First-principles data

HSE06-D3(BJ)//r2SCAN+rVV10 gives the etch step (*O)3SiF + CH3F(g) → (*O)2SiF2 + *OCH3 (CH3F breaking the Si-O back bond) on α-cristobalite SiO2(101) with 4.9 single silanols per nm² (1.63 nm² cell) (remark: not checked against measurements) an adsorption energy before reaction (negative if bound) of -0.41 eV and a reaction energy (from the separated reactants to the product) of 0.28 eV.

r2SCAN+rVV10 predicts that Al-doped rutile TiO$_{2}$ with 2 Al replacing Ti and 1 O vacancy per 16 formula units (lowest-energy arrangement considered, +2% biaxial epitaxial strain, (100) film, SG P1, axes as in ideal rutile) (remark: not checked against measurements; the rutile cell can't hold a distortion that may lower it; the cell is polar, so this may be a frozen ferroelectric's response; undoped rutile TiO2 comes out much too soft; includes local shifts around the defects) has an ionic polarization from formal charges of 13.7 μC/cm².

DFT-LDA predicts that tetragonal (P42/nmc) Hf0.5Zr0.5O2 with La on 3.12% of the cation sites, Y on 3.12% of the cation sites and compensating vacancies on 1.56% of the O sites (stress-free, one quasi-random Hf15Zr15LaYO63 cell) (remark: not checked against measurements; the tetragonal cell is distorted, and is tetragonal only on average) has a calculated band gap (counting any defect levels) of 3.99 eV.

r2SCAN+rVV10 gives the reaction Ru(tmm)(CO)3 → Ru(tmm)(CO)2* + CO (Ru(tmm)(CO)3 = tricarbonyl(trimethylenemethane)ruthenium) at a full inhibitor layer of bis(dimethylamino)dimethylsilane (bound by SiMe2(NMe2)2 + H* → SiC4H12N* + C2H7N; 1.4 per nm²), less one molecule per cell, on Cu$_{2}$O(100) with 5.6 bridging OH per 100 Å² (model for the native oxide on copper) (1.43 nm² supercell) (remark: not checked against measurements; an unconfirmed saddle) a transition-state energy (relative to the separated reactants) of 0.46 eV, an activation barrier (from the adsorbed state) of 1.24 eV and a shift of the transition-state energy by the inhibitor (inhibited less uninhibited surface, each at its best site) of 0.00 eV.

HSE06 + transition-state theory with r2SCAN prefactors gives missing oxygen atom in amorphous In-Ga-Zn oxide with In, Ga and Zn in the atomic ratio 4:1:1 (174-atom model no. 3) (remark: a learned potential made the glass; not checked against measurements) a log10 of the defect's diffusivity in cm²/s (at 100 °C, Fermi level at the conduction band minimum, with trapping at charge 0) of -15.9, a log10 of the defect's diffusivity in cm²/s (at 200 °C, Fermi level at the conduction band minimum, with trapping at charge 0) of -13.0, a log10 of the defect's diffusivity in cm²/s (at 300 °C, Fermi level at the conduction band minimum, with trapping at charge 0) of -11.1 and a log10 of the defect's diffusivity in cm²/s (at 400 °C, Fermi level at the conduction band minimum, with trapping at charge 0) of -9.9.

r2SCAN+rVV10 gives an adatom of Ni on free-standing monolayer GaSe a most stable charge with Fermi level in mid gap of 0.00 e.

HISS predicts that an O dangling bond (backed by one Si) with added H near the interface of SiO2 on Si(110) (d$_{int}$ = 5.8 Å (in a-SiO$_{2}$, from interface #1)) (remark: one site in one model; a lower structure may be missing; the same calculation in HSE06 missed its lab check) has a binding energy (positive if bound) relative to a free H atom (charge 0 before and after) of 5.50 eV, a binding energy (positive if bound) relative to a free H atom (Fermi level at the VBM of Si) of 5.36 eV, a binding energy (positive if bound) relative to a free H atom (Fermi level at mid-gap of Si) of 4.66 eV and a binding energy (positive if bound) relative to a free H atom (Fermi level at the CBM of Si) of 3.95 eV.

HSE06 on r2SCAN geometries gives an O atom (bonded to 2 In and 1 Ga at 1.83 to 2.15 Å) in amorphous InGaZnO$_{4}$ generated with a cooling rate of 3 K/ps (defect-free, melt-quenched sample 7) (remark: such values missed their lab check; a learned potential made the glass) a quadrupole coupling C_Q of ¹⁷O of 4.86 MHz.